crystal	space group	case	functional	result
cubic VFeSb	-	-	r2SCAN meta-GGA	ΔEf -0.12 eV atom⁻¹
Ba3Th3Cu6Sb8	R3	temperature: 300, bands: hse06, carriers: holes, doping: 19	perturbation theory (r2SCAN)	ε∞ (AMSET input) 22.0